First-principles data

ordered Mg0.5Cd0.5Te (space group No. 160) / DFT-PBE / calculated smallest direct gap 1.379 eV
Ta2O5 (space group Pbam), +2.4% biaxial strain in the (010) plane, other dimensions held / DFT-PBE / energy relative to the unstrained cell 3.159 meV/atom / mean in-plane stress, positive in tension 1.054 GPa